Simulation summary

low-density a-InGaZnO4 model with ρ = 5.53 g·cm⁻³, O atom (bonded to 1 In and 2 Ga; 3.48 Å from the defect) at an O vacancy (charge 0; the missing O was bonded to 1 In, 1 Ga and 1 Zn; nearest metals Ga at 1.6 Å, In at 1.8 Å, Zn at 1.9 Å, Zn at 3.1 Å and Zn at 3.1 Å) / r2SCAN (remark: not checked against measurements; a learned potential made the glass; includes a lasting rearrangement of the glass; with the core hole its sign may differ) / O 1s BE shift (initial state only) vs. mean O BE of the defect-free film -0.14 eV / O 1s binding energy shift without final-state effects, relative to the same atom in the absence of the defect -0.43 eV